Simulation summary

Calculations on GaAu2AgCa [I-4m2, #119] with DFT-r2SCAN yield a shortest Au–Au distance of 2.71 angstrom, an Ag–Au nearest-neighbor distance of 2.74 angstrom, an Au–Ga nearest-neighbor distance of 2.74 angstrom and a Ca–Au nearest-neighbor distance of 3.16 angstrom.

With DFT-r2SCAN, we obtain for InScSr [P4/nmm, #129] a Vzz(Sr) of 0.66 ×10²¹ V/m², a quadrupole asymmetry parameter for strontium of 0.00, an unsigned quadrupole coupling constant (QCC) of Sr of 4.90 MHz, a highest Sr NQR frequency of 0.817 MHz, a Vzz(Sc) of 2.38 ×10²¹ V/m² and a quadrupole asymmetry parameter for scandium of 0.00.

Calculations on La4NBrCl4 [C2/m, #12] with r2SCAN+rVV10 yield a mean Bader basin volume V_Bader of La of 23.2 Å³, a mean Bader basin volume V_Bader of N of 15.7 Å³, a mean Bader basin volume V_Bader of Br of 36.5 Å³ and a mean Bader basin volume V_Bader of Cl of 31.4 Å³.

Calculations on Ga2Pt4Sr3 [C2/m, #12] with DFT-r2SCAN yield a Pt 5d electron count per atom (filled states) of 9.3, a centre of gravity of the occupied Pt 5d states with respect to the Fermi energy of -3.01 eV, a Ga 4s electron count per atom (filled states) of 1.4, a centre of gravity of the occupied Ga 4s states with respect to the Fermi energy of -6.49 eV, a Ga 4p electron count per atom (filled states) of 2.2 and a centre of gravity of the occupied Ga 4p states with respect to the Fermi energy of -3.26 eV.

Calculations on PbCe2H2 [I4/mmm, #139] with DFT-r2SCAN yield a plasma frequency of 1.44 eV, an rms electron group velocity at EF of 2.61 ×10⁵ m/s, a λ × ρ0 of 67.6 ×10⁻¹⁶ Ω m², an ωp,min of 1.33 eV, a largest principal plasma frequency of 1.64 eV and a resistivity scaling figure of merit ρλ for the best axis of 59.8 ×10⁻¹⁶ Ω m².

With DFT-r2SCAN, we obtain for Zn5Ni6Ge [Cmmm, #65] a real relative permittivity (n² − k²) at 633 nm of -5.2 and an Im(ε) at 633 nm of 12.

Calculations on Fe4V [I4/m, #87] with r2SCAN with spin–orbit coupling yield a magnetic anisotropy energy density of 0.55 MJ/m³, a magnetic anisotropy energy (MAE) of 0.041 meV per magnetic atom, a μ₀H_K of 0.89 T, a magnetic hardness parameter of 0.54, a theoretical maximum energy product of 478 kJ/m³ and a spin part of the magnetisation of 1.55 T.

Calculations on Al2Ti6O [Fm-3m, #225] with DFT-r2SCAN yield a wavelength of the dip in reflectivity of 610 nm and a reflectance at the dip minimum of 46 %.